fcc Cu Σ13 (510)[001] symmetric tilt GB with Ru at the boundary, Cu-site substitution, solute areal density 3.07 nm⁻²; DFT (LDA) (remark: the functionals differ on the solute's moment); magnetic moment of the Ru solute: 0.00 μB
the reaction HCOOH* → HCOO* + H* on Ir(111) precovered with 7.8 Cl per nm², 1.03 nm² cell; optB88-vdW//rev-vdW-DF2 (remark: not checked against measurements; the search may have missed a lower arrangement of the layer); Δ$_{r}$E for separately adsorbed species: 0.10 eV
bilayer of HfSSe (Se-Hf-S from the bottom) on HfSSe (S-Hf-Se from the bottom) sliding from AbC AcB to AbC BaC stacking, stacking order: bottom → top, anions: uppercase; r2SCAN+rVV10 (remark: this method missed its lab check); shear DW width (FK model): 4.71 nm
Ga_i point defect near the interface of a-Al$_{2}$O$_{3}$ on a-InGaZn$_{4}$O$_{7}$, 6.7 Å into the amorphous InGaZn4O7 from interface 2, bonded to 5 O at charge +3, Fermi level at the VBM of amorphous InGaZn4O7, against α-Ga; DFT-HSE06 (remark: one site in one model; includes a wider rearrangement of the stack; the defect moves or rebonds away from this site; not converged with the cell's size; a hybrid's energy for a metal is a doubtful reference; not checked against measurements); formation energy of the +3 charge state: -8.85 eV
alpha-quartz SiO2 [P3221], S on O's site next to a vacancy of Si, in its lowest form at each charge; DFT-r2SCAN (remark: not checked against measurements); lowest principal elastic dipole moment at charge +2 and E$_{F}$ = E$_{v}$ (positive sign: defect expands the lattice): -4.5 eV; intermediate principal double-force moment of the defect (elastic dipole, positive = expansive), charge +2, Fermi level at the top of the valence band: -1.0 eV; largest principal elastic dipole component, q = +2, Fermi level referenced to and set at the VBM (positive sign for lattice dilation): 3.5 eV
supported Mg_6 cluster on bare TaC(100), most stable three-dimensional or standing geometry; r2SCAN+rVV10; min. d(Mg–Mg), intracluster: 3.01 Å; shortest interatomic distance to C in the surface: 2.18 Å; sum of the Hirshfeld spin moments of the cluster atoms: 0.0 μB; cluster–support adhesion energy, E$_{adh}$ (gas-phase cluster fixed in the adsorbed geometry as reference, positive for binding): 8.38 eV
isolated Ag adatom on Fe(100); RPBE; minimum adatom–Fe distance at the TS of the lowest-barrier hop: 2.63 Å; elevation above the unadsorbed surface's outermost atom at the activated state of the easiest hop: 2.24 Å; Bader charge at the transition state of the lowest-barrier hop: -0.24 e; size of the adatom's Hirshfeld spin moment at the activated state of the easiest hop: 0.02 μB
c-BN, B-site Cr (CrB), charge -2, spin 5/2, about Td symmetry, nucleus: B with 4 N at 1.55 to 1.57 Å, 3.61 Å from the atom with the most spin, mean of 6 alike; PBEsol on HSE06 geometries; isotropic ¹¹B hyperfine coupling constant: -0.10 MHz; ¹¹B anisotropic hyperfine constant b (A∥ = a + 2b): 0.44 MHz; ¹¹B nuclear quadrupole coupling eQV_zz/h: -0.22 MHz; local spin population from Voronoi analysis: 0.007 electrons
4H-SiC, P–H defect pair (P$_\text{C}$–H$_\text{i}$), at a hexagonal (h) C lattice site, total spin moment 0 μB in the +2 charge state and 1 μB in the +1 charge state, a metastable rather than ground state in the +2 charge state; HISS (remark: one charge is never the lowest (negative U); the pair isn't bound at some charges; from an extrapolated curve; such values missed their lab check); ΔE$_{rel}$ at q = +1, initial geometry q = +2: 3.37 eV
amorphous Ti45B30N25, melt-quenched; DFT-PBEsol (remark: some light atoms bonded to each other; a learned potential made the glass); g(E$_{F}$): 0.44 states/(eV atom)
amorphous Ga-Zn mixed oxide with a molar Ga-to-Zn ratio of 5:1, O atom (bonded to 2 Ga and 1 Zn; 3.84 Å from the defect) at interstitial H (charge +1; as a hydroxyl; nearest metals Ga at 2.4 Å, Zn at 2.6 Å, Ga at 2.6 Å, Zn at 3.1 Å and Ga at 3.1 Å); HSE06 on r2SCAN geometries (remark: such values missed their lab check; a learned potential made the glass; includes a lasting rearrangement of the glass); oxygen-17 quadrupolar coupling C_Q: 5.84 MHz
AlSb [F-43m], Sb vacancy at the Sb core of the 30° Shockley partial, Burgers vector 1/6⟨112⟩, line along ⟨110⟩, glide plane (111), core structure: glide set, with its core atoms paired along the line, one defect per 17.5 Å of line; HSE06 on r2SCAN geometries (remark: the same calculation in r2SCAN missed its lab check in Si; includes the potential of a charged line, which depends on the cell); defect–dislocation interaction energy at defect charge q = -1, with attraction counted as positive: 1.78 eV; defect–dislocation interaction energy at defect charge q = +1, with attraction counted as positive: 1.16 eV
Si$_{3}$Ge:Ga (P-4m2, [Ga] = 1.9×10²⁰ cm⁻³, 1.56% of Ge sites), non-SOC calculation, ordered alloy host at its undoped r2SCAN lattice constants, periodic neutral impurity array; TASK on r2SCAN geometries (remark: not checked against measurements); band velocity renormalization v/v$_{undoped}$ at the Fermi surface (corrected for Brillouin-zone folding): 0.99; Bloch spectral weight of the unfolded band at the Fermi level E$_{F}$: 85 %; gallium admixture in the band at the Fermi energy: 2.6 %; projection of the pristine host band onto the atom the dopant replaces, at the Fermi surface: 0.6 %
alpha-Al2O3 [R-3c], Ga on Al's site next to Zn on Al's site, charge +1, spin 1, about C1 symmetry, nucleus: O with 2 Al at 1.85 to 1.94 Å, 1 Zn at 1.92 Å and 1 Ga at 2.08 Å, 2.86 Å from the atom with the most spin; r2SCAN on HSE06 geometries (remark: HSE06, which gave the structure, may spread the hole too far); e²qQ/h for ¹⁷O: -4.91 MHz; local spin population from Voronoi analysis: 0.184 electrons
formation of Co(CO)$_{3}$* and CH$_{2}$CHCH$_{2}$* from Co(CH$_{2}$CHCH$_{2}$)(CO)$_{3}$* on the Co/Si-terminated (100) facet of CoSi already carrying 14.1 Si adatoms per nm², surface cell area 1.56 nm²; harmonic transition-state theory on optB88-vdW//rev-vdW-DF2 (remark: the same calculation in rev-vdW-DF2 missed its lab check on clean surfaces' barriers; the surface itself rearranges; the barrier may be far too high, as the path may not begin at the reactant's lowest pose; DFT didn't follow the whole path; may be too fast, as any rise to the separated fragments isn't counted); log10(k$_{1}$/s⁻¹), forward step, T = 200 °C: 3.0; log10(k$_{1}$/s⁻¹), forward step, T = 300 °C: 5.0; log10(k$_{1}$/s⁻¹), forward step, T = 400 °C: 6.4
gaseous Rh(NH3), name: amminerhodium; CCSD(T)//ωB97X-D3(BJ) (remark: not checked against measurements); vertical detachment energy of the anion (weakly bound fragments): 1.31 eV
amorphous In-Zn mixed oxide with a molar In-to-Zn ratio of 1:1, O atom (bonded to 2 In and 2 Zn at 2.00 to 2.13 Å), pristine, quenched model 6; r2SCAN with semicore states (remark: such values missed their lab check; a learned potential made the glass); oxygen-17 quadrupolar coupling C_Q: 3.37 MHz
the gas-phase oxidative addition Rh(CH2CHCH2)(CO)2 + CH3OH → RhH(CH2CHCH2)(CH3O)(CO)2; CCSD(T)//ωB97X-D3(BJ) (remark: the same calculation in ωB97M-V missed its lab check on activation energies; its basis overbinds saddles with such heavy atoms, so the barrier is probably too low); activation enthalpy at 298 K relative to the separated reactants on the singlet surface: 158.0 kJ/mol
Cl on O's site in amorphous InGaZnO4 (cooled at 270 K/ps), mean over sites; HSE06 (relaxed in HSE06) + transition-state theory with r2SCAN prefactors (remark: a learned potential made the glass; not checked against measurements; a lower hop is often missed; one hop doesn't show how mobile it is); log10 ν for the lowest-barrier Cl move to another site, ν in s⁻¹, q = +1, at 100 °C: -11.2; log10 ν for the lowest-barrier Cl move to another site, ν in s⁻¹, q = +1, at 250 °C: -4.2; log10 ν for the lowest-barrier Cl move to another site, ν in s⁻¹, q = +1, at 400 °C: -0.3
monoclinic ZrO$_{2}$, Ge–Nb defect pair (GeZr–NbZr), charge 0, spin 1/2, about C1 symmetry, nucleus: Nb with 7 O at 1.94 to 2.30 Å, part of the defect, 3.88 Å from the atom with the most spin; r2SCAN on HSE06 geometries (remark: not checked against measurements; this charge is never the stable one); ⁹³Nb NQCC: -73.1 MHz
S_O near the amorphous Al$_{2}$O$_{3}$/MoS$_{2}$ monolayer heterointerface, 3.6 Å into the amorphous Al2O3 from interface 1, at a site bonded to 3 Al, Fermi level at the VBM of monolayer MoS2, against orthorhombic S8 and O2 molecules; r2SCAN+rVV10 (remark: one site in one model; not converged with the cell's size; not checked against measurements); formation energy of the +1 charge state: 3.89 eV
gas-phase proton-transfer reaction Co(CH$_{2}$CHCH$_{2}$)(CO)$_{3}$ + H$_{2}$O$_{2}$ → Co(OOH)(CO)$_{3}$ + CH$_{3}$CHCH$_{2}$; PW6B95-D3(BJ)//ωB97X-D3(BJ) (remark: the same calculation in ωB97M-V missed its lab check on activation energies); ΔH‡(298 K) relative to separated reactants on the triplet surface: 91.6 kJ/mol
an adlayer of CH3C on Al/Ru-terminated RuAl(110), 1.01 nm² cell; rev-vdW-DF2; work function at an adsorbate density of 1.0 nm⁻²: 4.53 eV; average Bader charge per adsorbate at a coverage of 1.0 nm⁻²: -0.59 e; work function at an adsorbate density of 2.0 nm⁻²: 4.24 eV; average Bader charge per adsorbate at a coverage of 2.0 nm⁻²: -0.63 e; work function at an adsorbate density of 3.9 nm⁻²: 3.83 eV; average Bader charge per adsorbate at a coverage of 3.9 nm⁻²: -0.64 e
adsorbed CCHCHC on Pt(111); rev-vdW-DF2; shortest C–Pt bond length between adsorbate and surface: 1.97 Å; r$_{max}$(C–C), adsorbate-internal bonds: 1.48 Å; C–H bond length in the adsorbate: 1.09 Å
octafluorocyclobutane adsorbed on hydroxylated rutile SnO2(110), with 4.7 terminal OH and 4.7 bridging OH per nm², coverage 0.78 per nm², intact; ωB97M-V//r2SCAN+rVV10 (remark: not checked against measurements; depends on the slab's thickness); E$_{slab}$+ads − E$_{slab}$ − E$_{ads}$,free: -0.47 eV
Ru [P63/mmc], F-S pair (F off-centre on a vacant Ru site and S on Ru's site), 96-site supercell, 4.09 Å apart, on lattice sites 4.27 Å apart, sharing no host neighbours, F beside 3 Ru; RPBE on rescaled r2SCAN geometries (remark: the same calculation in r2SCAN missed its lab check on indium's pairs in Cu and Ag; may include binding to the vacancy beside F; the interaction reaches far, so further shells and periodic images may matter); pair binding energy (positive when binding is favorable): 0.066 eV
H-terminated Si(110) (one H per surface Si atom), ordered monolayer of the alkyne C12H5F17 (Si-H* + R-C≡CH → Si-CH=CHR*, R = 1H,1H,2H,2H-perfluorodecyl), 1-molecule cell, 2.39 molecules/nm²; rev-vdW-DF2 (remark: not checked against measurements); per-molecule reaction energy ΔE$_{r}$ (from the uncoated surface and gaseous reactant, ΔE$_{r}$ < 0 favorable): -2.67 eV; areal reaction energy ΔE/A (uncoated surface and gas as reference, ΔE < 0 favorable): -6.4 eV/nm²
short-circuited metal-ferroelectric-metal capacitor with (001)-oriented Pca21 Hf$_{0.5}$Zr$_{0.5}$O$_{2}$ and RuAl(110) electrodes, 8 cation planes thick, ordered alloy, CsCl-type RuAl strained to fit the film, abrupt single-domain model, polarization counted from cubic fluorite, with 1/2 N added for each outermost cation at its top interface, polarized away from the top interface, at the interface that the polarization points toward; r2SCAN+rVV10 (remark: not checked against measurements; the film reconstructed here); surface density of contacts between the film's O and the electrode's Al: 5.0 per nm²; shortest O(film)–Al(electrode) distance: 1.83 Å; mean contact distance between the film's oxygen and the electrode's aluminum atoms: 1.91 Å; surface density of contacts between the film's O and the electrode's Ru: 7.6 per nm²; shortest O(film)–Ru(electrode) distance: 2.16 Å; mean contact distance between the film's oxygen and the electrode's ruthenium atoms: 2.32 Å
amorphous In-Ga mixed oxide with a molar In-to-Ga ratio of 2:1, H atom (neighbours Ga at 1.66 Å (which has 3 O), In at 2.19 Å (5 O), In at 2.44 Å (5 O); nearest O at 2.66 and 2.84 Å) at an O vacancy holding two H (charge +2; as one H on metal and a hydroxyl; the missing O was bonded to 2 In and 2 Ga; nearest metals Ga at 1.9 Å, In at 2.2 Å, In at 2.3 Å, Ga at 3.3 Å and Ga at 3.5 Å); HSE06 on r2SCAN geometries (remark: such values missed their lab check, which had only other elements; a learned potential made the glass); quadrupolar coupling C_Q(²H): 0.056 MHz; quadrupole asymmetry parameter η: 0.50
c-In$_{2}$O$_{3}$, Si–O defect pair (Si$_\text{In}$–O$_\text{i}$), charge +2, C1 symmetry, local vibrational mode: the 4th highest of 5, mostly of atoms other than the defect's O and Si; DFT-r2SCAN (remark: its lab check passed, but had no case like this; may lie within the host's longitudinal optical band); harmonic vibrational frequency shift on substituting ³⁰Si for the defect's ²⁸Si: -1.7 cm^-1
hexagonal La$_{2}$O$_{3}$ [P-3m1], La-site Ge (GeLa), spin magnetic moments of 0 and 1 μB in charge states -1 and -2, respectively; DFT-HSE06 (remark: one charge is never the lowest (negative U)); ε(-2/-1) − E$_{v}$: 4.78 eV; E$_{c}$ − ε(-2/-1): 0.46 eV
orthorhombic HfSi$_{2}$ [Cmcm], free-standing (110) nanofilm (thickness 0.83 nm), [1-10] transport at 300 K, 14-atomic-layer slab with two Si-terminated surfaces, each cleaved 0.38 Å above the underlying Si layer; PBEsol on rescaled r2SCAN geometries (remark: not checked against measurements); ballistic conductance per unit width: 2.74 G₀/nm; area-normalized ballistic conductance: 0.257 ×10¹⁵ S/m²; (G$_{bal}$/A)/(G$_{bal}$/A)_bulk: 0.996; (σ/τ)/(σ/τ)_bulk at equal constant τ: 0.598